PET-OMAD-S (machine-learned potential) run on Ni2PdSn [P4/mmm] (remark: doubtful: the cell and its end members may not have kept one structure) finished: energy of mixing from Pd3Sn and Ni3Sn in the Pm-3m structure = 38.01 meV/atom